Calculated properties

In experiments on MgSiN2 (Pna21), the band gap is 5.6 eV (X-ray emission and absorption).
Q: What does HSE06 hybrid DFT give for chalcopyrite MgSiN2 (I-42d)?
A: The theoretical bandgap is 4.76 eV.

Q: What does AM05 give for Ca2RhPt3 (R-3m)?
A: The theoretical bandgap is 0.00 eV.

Task: estimate the HSE06 hybrid DFT result for RhCo4Ta3 (Cmmm).
Answer: theoretical bandgap 0.00 eV

Q: What does HSE06 hybrid DFT give for Ta2RuAl (Immm) (on the lattice of Mo2RuAl)?
A: The theoretical bandgap is 0.00 eV.

Q: What does HSE06 hybrid DFT give for RaHfO3 (Pm-3m)?
A: The theoretical bandgap is 5.21 eV.

Task: estimate the r2SCAN+D3(BJ)-ATM result for RbMgInBr6 (P312) (on the lattice of RbCdInBr6).
Answer: theoretical bandgap 3.31 eV

Q: What does HSEsol give for AlNbZr (P63/mmc)?
A: The theoretical bandgap is 0.00 eV.

Task: estimate the DSH result for Li2RbCsI4 (Imm2).
Answer: theoretical bandgap 6.29 eV